According to r2SCAN, HfVN (hafnium vanadium nitride) (P4/nmm, tetragonal) has a Hf 5d PDOS at EF (states/eV/Hf atom) of 0.25, a V 3d PDOS at EF (states/eV/V atom) of 0.62 and a N 2p PDOS at EF (states/eV/N atom) of 0.074.
According to r²SCAN+rVV10, CoTe₂ (cobalt telluride) (P6₃mc, hexagonal) has a color coordinate L* of 75, a color coordinate a* of -5, a yellowness (b*) of 5 and a CIELAB chroma C* of 7.
According to HSE06, C₄H₈Cl₂GeO₂ (C2/c, monoclinic) has a theoretical electronic band gap of 5.22 eV.
At the r2SCAN level, Ta3Ga (Cmcm) shows a (ρλ)_max (worst transport axis) of 29.3 ×10⁻¹⁶ Ω m².
According to r2SCAN, Sc2Pt3Cu3 (Pmmm) has a DOS at EF of 0.46 per eV per atom.
At the r2SCAN level, Y3CF3 (R-3) shows a mean Y Bader volume of 15.6 Å^3, a mean C Bader volume of 21.7 Å^3 and a mean F Bader volume of 13.0 Å^3.
According to r2SCAN, the Ti-Pd-In compound TiPd₄In₃ (P4/mmm, tetragonal) has an EFG Vzz (Ti) of 0.24 ×10²¹ V/m², an EFG asymmetry parameter η at the Ti site of 0.00, a Ti quadrupolar coupling constant CQ (absolute value) of 1.46 MHz, a highest-frequency Ti NQR line of 0.313 MHz, an EFG Vzz (Pd) of -1.84 ×10²¹ V/m² and an EFG asymmetry parameter η at the Pd site of 0.20.
According to r2SCAN, Sr2NpHfS6 (P21/c) has a total magnetic moment per atom of 0.00 μ_B/atom.
At the r2SCAN level, Ti2FeAu (P4/mmm) shows a mean atomic volume of 15.3 A^3/atom.
According to r2SCAN, ScMgAg3 (Cmcm) has a Sc 3d PDOS at EF (states/eV/Sc atom) of 1.28 and an Ag 4d PDOS at EF (states/eV/Ag atom) of 0.038.
At the r2SCAN level, the Eu-Au-In compound EuAuIn (Pnma, orthorhombic) shows a maximum spin moment within an atomic sphere of 6.84 Bohr magnetons and an energy of the most stable non-altermagnetic spin configuration with respect to the most stable altermagnetic one of -11 meV per magnetic atom.
According to r²SCAN+rVV10, K₂PmSmTe₄ (potassium promethium samarium telluride) (P2/m, monoclinic) (remark: 4f levels left out) has an E_hull of 0.0 meV/atom, a mass per unit volume of 5.06 g/cm^3 and a formation energy E_f calculated with spin–orbit coupling (SOC) of -1.660 eV/atom.